Simulation summary

hybrid DFT (HSE06) run on SrGa₂Br₆ (#146) finished: calculated band gap = 4.2 eV
hybrid DFT (HSE06) run on C₆H₈Cl₂N₂O₂Zn (#7) finished: calculated band gap = 5.8 eV
hybrid DFT (HSE06) run on Rb2GeVF6 (Fm-3m) finished: calculated band gap = 3.5 eV
hybrid DFT (HSE06) run on CoFeRhS₄ (#91) finished: calculated band gap = 1.1 eV
DFT (r2SCAN) run on Cu₂CdSiSe₃S (#8) finished: calculated band gap = 0.9 eV
DFT (r2SCAN) run on FeNi₆Au (#123) finished: calculated band gap = 0.0 eV
DFT (r2SCAN) run on Pt4Cu3Sb (I4/mmm) finished: calculated band gap = 0.0 eV
hybrid DFT (HSE06) run on RbTl₂AsBr₆ (#148) finished: calculated band gap = 3.6 eV
hybrid DFT (HSE06) run on KNa2Sn2Cl7 (Imm2) finished: calculated band gap = 2.5 eV
hybrid DFT (HSE06) run on LaMo3(BO3)4 (R32) finished: calculated band gap = 4.0 eV
r2SCAN+rVV10 run on TaF₅ (tantalum pentafluoride) (#62) finished: calculated band gap = 6.4 eV
hybrid DFT (HSE06) run on K₃Y₃TiS₈ (#166) finished: calculated band gap = 2.3 eV